Calculated properties

formula, case, method, remark, result
the reaction Ru(CH3C(O)CHC(CH2)O)(acac)(CO)2* → Ru(acac)(CO)2* + CH3C(O)CHC(CH2)O* on Ru(0001) precovered with 15.7 Si per nm², "1.59 nm² cell, acac: acetylacetonate", RPBE//rev-vdW-DF2, this method puts whole depositions too far uphill; an adsorbed state may be short-lived; the search may have missed a lower arrangement of the layer, "surface reaction energy ΔE, each adsorbate in its own cell -2.35 eV"
c-diindium trioxide, "oxygen–molybdenum complex (Oᵢ–Mo_In), defect charge +3, C1 point symmetry", r2SCAN meta-GGA, "the defect has a further local mode, which wasn't calculated", d(O–O) at the defect 1.447 Å; net spin magnetic moment 0 Bohr magnetons
gas-phase dissociative electron attachment e⁻ + SnMe3(O2CH) → SnMe3 + O2CH⁻, -, PBE0-D3(BJ)//ωB97X-D3(BJ), not checked against measurements, thermochemical threshold at 0 K 0.74 eV
reactant complex of the gas-phase ligand exchange Cu(Me-amd) + BH3 → CuH + BH2N(C(CH3)(NCH3))(CH3), "singlet; Me-amd: N,N'-dimethylacetamidinate", ωB97X-D3(BJ), -, entropy change from the isolated reactants at 298 K and 1 bar -135.7 J/(mol K); additional inter-reactant Cu–B bond distance 1.96 Å; bond order (Mayer) of the additional Cu···B bonding interaction between the reactants 0.66; Hirshfeld group charge Q of the atoms originating from the first reactant 0.18 e
polar dissociation of an isolated NH₂I molecule to NHI⁺ and H⁻ by electron impact, -, PBE0-D3(BJ)//ωB97X-D3(BJ), not checked against measurements; a ground state's spin is unsure, thermochemical threshold at 0 K 12.83 eV
clean Si(001)-(2×1) surface, "band of the Ge-Si stretch of SiH bonded to two Cl and Ge (mixed with the skeletal bend at SiH bonded to two Cl and Ge; one mode per cell) at the reacting site after the step SiH2Cl2(g) → SiHCl2* + H* (at the two atoms of one dimer (bare Ge and bare Ge)), 2.4 nm² surface cell", rev-vdW-DF2, not checked against measurements; the product may have lower forms, out-of-plane IR intensity per cell 0.3 km/mol
BPSG with an atomic ratio B:P:Si = 3:2:14 (modeled as Si₂₈B₆P₄O₇₅), "reaction P=O + NH3 → P(NH2)-OH of one molecule with one P=O bond, at one 1.45 Å bond picked as typical, with the attacked P bonded to O at 1.45, O at 1.57, O at 1.57 and O at 1.60 Å, and the double bond's O to 1 P, at the transition state", r²SCAN+rVV10, the glass is a bond-switching model, q_Bader(attacked P) 3.69 e; QTAIM charge of the double-bond oxygen atom -1.39 e; q_Bader(N of the molecule) -1.47 e; Bader charge of the transferred hydrogen 0.57 e
the gas-phase dissociative ionization e⁻ + SnMeBr2 → SnBr2⁺ + CH3 + 2 e⁻, -, r²SCAN-D4//ωB97X-D3(BJ), not checked against measurements, thermochemical threshold at 0 K 10.31 eV